formula	case	theory	remark	E<sub>B</sub>(O 1s) − ⟨E<sub>B</sub>(O 1s, defect-free film)⟩ [eV]
amorphous InGaZnO4 of low density (4.75 g/cm³)	O atom (neighbours Ga at 1.90 Å (which has 4 O), Zn at 2.00 Å (4 O), In at 2.21 Å (5 O), In at 2.51 Å (5 O); 2.5 Å from the defect) at interstitial H (charge -1; as H on metal; nearest metals Ga at 1.6 Å, Ga at 2.0 Å, Ga at 2.8 Å, Zn at 3.3 Å and In at 3.4 Å)	LAK ΔSCF on r²SCAN geometries	not checked against measurements; a learned potential made the glass; usually not the lowest form at this charge; without the cell's charged background, about 0.2 eV higher per unit of positive charge	-0.11